DFT-r2SCAN run on hcp Ru in P63/mmc, hexagonal, +2% [1-100] uniaxial strain (remark: without LO-TO splitting) finished: highest-frequency Γ mode without LO–TO splitting = 260 cm^-1
SOGGA11 run on Al2In3P2Sb3 in R3m, rhombohedral (remark: without LO-TO splitting) finished: highest-frequency Γ mode without LO–TO splitting = 388 cm^-1
PET-MAD-S 1.6 (machine-learned potential) run on Pb2CsFrF6 in Fm-3m, cubic (remark: without LO-TO splitting) finished: highest-frequency Γ mode without LO–TO splitting = 454 cm^-1
DFT-HSE06 run on GaAl2B2P5 in Cm, monoclinic, +4.5% strain along [010], no Poisson relaxation (remark: without LO-TO splitting) finished: highest-frequency Γ mode without LO–TO splitting = 701 cm^-1
DFT-r2SCAN run on Li4Cs2PSb in Pmm2, orthorhombic (remark: without LO-TO splitting) finished: highest-frequency Γ mode without LO–TO splitting = 455 cm^-1
DFT-PBEsol run on RhCuAl4 in P3m1 (remark: without LO-TO splitting) finished: highest-frequency Γ mode without LO–TO splitting = 353 cm^-1
DFT-r2SCAN run on Ga3BP3As in Amm2, orthorhombic (remark: without LO-TO splitting) finished: highest-frequency Γ mode without LO–TO splitting = 612 cm^-1
DFT-r2SCAN run on Co4Ir3Ni in C222, orthorhombic (remark: without LO-TO splitting) finished: highest-frequency Γ mode without LO–TO splitting = 243 cm^-1
DFT-PBEsol run on Co3N in P6322, hexagonal (remark: without LO-TO splitting) finished: highest-frequency Γ mode without LO–TO splitting = 592 cm^-1
DFT-r2SCAN run on PdZr in P4/nmm, tetragonal (remark: without LO-TO splitting) finished: highest-frequency Γ mode without LO–TO splitting = 205 cm^-1
DFT-r2SCAN run on AlB2-type NbB2 in P6/mmm (remark: without LO-TO splitting) finished: highest-frequency Γ mode without LO–TO splitting = 796 cm^-1
DFT-PBEsol run on tetragonal Cu3AsS4 (remark: without LO-TO splitting) finished: highest-frequency Γ mode without LO–TO splitting = 329 cm^-1